formula	space group	method	m*_DOS,e [m0]	m*e along the lightest axis [m0]	heaviest principal electron mass [m0]	vertical energy gap from the conduction band edge to the next band up [eV]	hole density-of-states effective mass [m0]	smallest principal effective mass of holes [m0]
BiMnTe₂I	P3m1, no. 156	r²SCAN+rVV10	0.91	0.25	1.45	0.22	4.44	0.89
chalcopyrite AgFeSe₂	-	r²SCAN+rVV10	1.64	1.19	1.91	0.18	1.13	0.68